Computed values

Calculations on a neutral Ir_Sn center in tetragonal Sr5IrSnN2 (#123) (vs. pure elements, 36 atoms/cell) with r²SCAN+D3(BJ) (remark: not the ground state) yield a formation energy E_f of 3.40 eV.
Calculations on a Te_Ta center in orthorhombic LaTaO4 (1 out of 4) with r²SCAN (remark: doubtful: two programs disagree under PBEsol) yield an energy of substitution of 8.34 eV.